[r2SCAN] (031) Y4Zr3O12 surface in P-1, terminated by ZrO2 over Y4ZrO8: outward displacement of the outermost Zr atoms relative to the slab centre = -0.33 angstrom
[r2SCAN] CaBi2O4 in C2/m, (001) surface, ending in O over Bi, from the bulk band edges: electron affinity (EA) = 3.6 eV
[HSE06] Mg3WO6 in R-3, H interstitial: ε(0/+1) − E_v = 4.07 eV, E_c − ε(0/+1) = 0.74 eV, ε(−1/0) − E_v = 4.30 eV, E_c − ε(−1/0) = 0.51 eV
[r2SCAN] (213) Ag2PdF4 surface in I4/mmm, terminated by F (out of AgF2) over AgF (out of AgF2) and Pd: outward displacement of the outermost F atoms relative to the slab centre = -0.17 angstrom
[r2SCAN with HSE06 band edges] monoclinic Ga2S3 in Cc, Mg on the Ga site, Wyckoff position 4a (0, 0.07, 0) (remark: further charges may be stable): full width at half maximum of the emission band at room temperature for electron capture at charge 0 = 0.38 eV
[HSE06] ZnTe in F-43m, N on Te's site next to N on Te's site: association energy ((N_Te–N_Te)′′ from N_Te′ + N_Te′, energy released on pairing) = -0.66 eV
[r2SCAN] Ti5C4N in Immm: computed bandgap = 0.0 eV
[r2SCAN] RbNa2TmF6 in R3 (remark: 4f levels left out): computed smallest direct band-gap energy E_g,dir = 7.26 eV
[HSE06] MoSi2O6 in C2/c, (100) surface, ending in O over Mo, from the bulk band edges: ionization potential = 5.9 eV
[r2SCAN with HSE06 band edges] SrSc2S4 in Pnma, Sc-on-Sr antisite defect (remark: further charges may be stable): ZPL for capture of a valence-band hole (initial charge state 0) = 1.89 eV, lattice relaxation energy for hole capture by the 0 charge state = 0.35 eV, average vibrational quantum for hole capture by a center of charge 0 = 34 meV, Huang–Rhys factor S (lower bound, hole capture, q = 0) = 10.3, classical activation barrier to radiationless hole capture at a centre of charge 0 = 1.69 eV, PL band maximum ħω_max for radiative capture of a VBM hole in charge state 0 = 1.54 eV
[HSE06] (001) Hf2Pt2InSb surface in I-42d, terminated by Hf2InSb over 2 Pt, from the bulk band edges: electron affinity (EA) = 3.3 eV
[r2SCAN with HSE06 band edges] Lu2WO6 in P212121, Nb on the W site: zero-phonon line for electron capture in charge state 0 = 3.70 eV, relaxation energy E_rel (electron capture, initial charge 0) = 1.19 eV, average vibrational quantum for electron capture by a centre of charge 0 = 48 meV, Huang–Rhys factor S (lower bound, electron capture, q = 0) = 24.7, classical CC-diagram barrier to nonradiative electron trapping by a defect of charge 0 = 1.33 eV, luminescence band maximum for radiative capture of an electron by the defect with charge 0 = 2.51 eV
[HSE06] m-HfO2, pair made of Ti on the Hf site and N on the O site (remark: the host may rearrange around N_O–Ti_Hf(+5)): ε(+3/+5) − E_v = 0.82 eV, E_c − ε(+3/+5) = 4.87 eV
[r2SCAN with HSE06 band edges] Ca2LaNbO6 in Pc, Ce on Ca's site, site 2a at 0.23 0.25 0.75, in the growth that favours it most (remark: further charges may be stable): defect formation energy of the +2 charge state for E_F at the valence band edge = -6.74 eV, defect formation energy of the +1 charge state for E_F at the valence band edge = -3.25 eV
[r2SCAN] type-I clathrate Si in Pm-3n, (100) surface, ending in half a plane of Si over 2 Si, from the bulk band edges: ionization potential = 5.6 eV [expt.: Si (diamond, Fd-3m): ionisation energy 5.3 eV (single crystal, (100) face, clean 2x1 reconstructed surface)]
[r2SCAN with HSE06 band edges] BaCuSi2P3 in P21/m, As on P's site, site 4f at 0.38 0.55 0.25, in the growth that favours it most: defect formation energy of the 0 charge state for E_F at the valence band edge = 0.08 eV